Computed values

Task: estimate the LDA result for tetragonal Mg5S4Te (I-4m2) ((001) in-plane biaxial strain of +2.25%).
Answer: theoretical band gap 1.68 eV

Q: What does GGA-PBEsol give for tetragonal BeCdPb2Bi4 (I-4)?
A: The minimum optical phonon frequency ω_min at the Γ point (imaginary modes negative) is 20.12 1/cm.

Q: What does LDA give for Sc2IrCo (Fm-3m)?
A: The formation energy per atom is -0.75 eV atom⁻¹.

Q: What does GGA-PBEsol give for rhombohedral YZnPO (R-3m) ([1-100], [11-20] shear strain component = +2.25%)?
A: The minimum optical phonon frequency ω_min at the Γ point (imaginary modes negative) is 84.09 1/cm.

Q: What does PET-MAD-S 1.6 (machine-learned potential) give for KCuS (Cmcm)?
A: The maximum zone-centre vibrational frequency of the computational cell is 321.6 1/cm.

Q: What does PET-OMat-S (machine-learned potential) give for rhombohedral MgCaSe2 (R3m)?
A: The volume is 31.3 Å^3/atom.

Q: What does rev-vdW-DF2 give for monoclinic Po3TeCl4 (Cm)?
A: The theoretical band gap is 0.49 eV.

Q: What does LDA give for orthorhombic GaAl2P3 (Imm2)?
A: The theoretical smallest direct gap is 1.757 eV.

Task: estimate the GGA-PBEsol result for trigonal Sr2MgS3 (P-3m1).
Answer: B0 60 GPa

Task: estimate the r²SCAN result for orthorhombic NbRuMo4 (Cmm2).
Answer: volume 15.7 Å^3/atom

Q: What does GGA-PBEsol give for monoclinic TiTaCu2 (P2/m)?
A: The formation energy per atom is 0.18 eV atom⁻¹.

Task: estimate the GGA-PBEsol result for trigonal PbCdSnS3 (P3m1) (remark: without LO-TO splitting).
Answer: highest optical phonon frequency at Γ 242 1/cm